Simulation summary

According to r2SCAN+rVV10, non-crystalline Te71As29 (remark: a learned potential made the glass; this method failed its lab check; its conductivities tend to be low) has a κ_AF at 600 K of 0.133 W/m·K.
At the a learned potential level, non-crystalline Se60Ge21S19 shows a ρ of 3.558 g/cm^3, an atomic density of 31.171 atoms/nm³ and an average coordination number of 2.424.
According to r2SCAN+rVV10, non-crystalline GeO2-SiO2-Bi2O3 (molar ratio 77:16:7) (remark: a learned potential made the glass; the cells have voids) has an average Born dynamical charge of bismuth of 3.36 e, an average Born dynamical charge of germanium of 3.33 e, an average Born dynamical charge of oxygen of -1.72 e and an average Born dynamical charge of silicon of 3.31 e.
At the r2SCAN with HSE06's shift level, non-crystalline Si0.54Al0.46O0.73N0.7 (remark: a learned potential made the glass) shows a theoretical E_Tauc of 5.033 eV and a RI at 633 nm of 1.836.